Within r²SCAN, In3AlN4 (Pm) (+0.75% biaxial strain in the (100) plane) is found to have a longest N bond length in the first coordination shell of 2.239 Å and a strain perpendicular to the (100) plane of -0.530 %.

Within LDA, Cu6ZnGe (P-6m2) is found to have a D(E) averaged from about 0.2 eV below to about 0.2 eV above E_F of 0.303 states/eV per atom.

BaGd (Pm-3m) (under biaxial strain of +2% in the (001) plane) was studied in SevenNet-0 (machine-learned potential), where its strain-induced change in total energy equals -3.519 meV per atom and its mean biaxial stress (tension positive) equals -0.460 GPa.

Cu3CoNi2P3 (Amm2) (under biaxial strain of -0.5% in the (010) plane) was studied in PBE+rVV10L, where its total DOS at the Fermi energy equals 0.523 states/eV per atom.

Within PBE, LiCaCu4 (Cmmm) (under biaxial strain of +0.5% in the (100) plane) is found to have a cell volume per atom of 16.3 A^3/atom.

SrAl2Si2 (P-3m1) was studied in PBE, where its cell volume per atom equals 22.9 A^3/atom.

Hf3TiO8 (P-4m2) (fixed Hf3ZrO8 cell) was studied in r2SCAN+rVV10, where its direction-averaged hole mass m_h (harmonic mean) equals 1.547 m0.

Y2InGaO6 (R3) was studied in AM05, where its electron effective mass m* equals 0.35 m0.